Crystal	Space group	System	Functional	Result	measured
TiNb5Mn9Sn4Ge	I-4	-	r²SCAN	density ρ 7.90 g/cc; energy above the lowest-energy combination of other phases 80 meV per atom; cohesive energy 4.26 eV atom⁻¹; density of states at the Fermi energy 0.52 per eV per atom	-
ZnAl2Si2	P4/mmm	-	r²SCAN	density ρ 3.79 g/cc; energy above the lowest-energy combination of other phases 276 meV per atom; cohesive energy 3.32 eV atom⁻¹; density of states at the Fermi energy 0.38 per eV per atom	-
BiMoO4	I-4m2	-	r²SCAN+rVV10	density ρ 6.66 g/cc; energy above the lowest-energy combination of other phases 213 meV per atom; cohesive energy 5.00 eV atom⁻¹; density of states at the Fermi energy 0.16 per eV per atom	-
Mg5O3	Immm	-	r²SCAN	density ρ 2.87 g/cc; energy above the lowest-energy combination of other phases 298 meV per atom; cohesive energy 4.07 eV atom⁻¹	-
TaMoMn2	Fm-3m	-	r²SCAN	density ρ 11.80 g/cc; energy above the lowest-energy combination of other phases 231 meV per atom; cohesive energy 4.89 eV atom⁻¹; density of states at the Fermi energy 0.62 per eV per atom	-
BaHfSnTe5	P21/m	-	r²SCAN	density ρ 5.93 g/cc; energy above the lowest-energy combination of other phases 110 meV per atom; cohesive energy 3.76 eV atom⁻¹	-
tetragonal CsN3	I4/mcm	no spin	r²SCAN	density ρ 3.33 g/cc; cohesive energy 3.95 eV atom⁻¹	CsN3 (I4/mcm): density = 3.5 g/cm³ (approximate)
CoRuWTe6	P-1	-	r²SCAN+rVV10	density ρ 8.90 g/cc; energy above the lowest-energy combination of other phases 72 meV per atom; cohesive energy 4.07 eV atom⁻¹; density of states at the Fermi energy 0.19 per eV per atom	-
InSi6	P-3m1	-	r²SCAN	density ρ 3.16 g/cc; energy above the lowest-energy combination of other phases 7 meV per atom; cohesive energy 4.34 eV atom⁻¹; density of states at the Fermi energy 0.06 per eV per atom	-
BNH3F3	Cm	-	r²SCAN+rVV10	density ρ 2.16 g/cc; cohesive energy 4.45 eV atom⁻¹	BNH3F3 (orthorhombic, Pbca): density = 1.864 g/cm³
Mg3Fe4Pd6ZnAl6	P4/mmm	-	r²SCAN	density ρ 6.88 g/cc; cohesive energy 4.11 eV atom⁻¹; density of states at the Fermi energy 0.291 per eV per atom	-
Ag2InSbO6	Fmmm	-	r²SCAN+rVV10	density ρ 7.05 g/cc; energy above the lowest-energy combination of other phases 186 meV per atom; cohesive energy 3.85 eV atom⁻¹	-